First-principles data

Formula & Symmetry & Case & Theory & CBM depth below vacuum [eV] \\
\hline
Bi1 Si1 Te3 & - & atomically thin sheet & DFT (LDA) & 4.28 \\
Ba1 F8 Sn2 V1 (0 1 0) & No. 2 & d$_{slab}$ = 11.0 Å & hybrid DFT (HSE06) & 2.00 \\
Al1 In1 S2 (0 1 0) & No. 46 & d$_{slab}$ = 18.0 Å & DFT (LDA) & 3.80 \\
zircon-type holmium vanadate (1 1 0) & - & d$_{slab}$ = 5.0 Å & DFT (r2SCAN) & 5.08 \\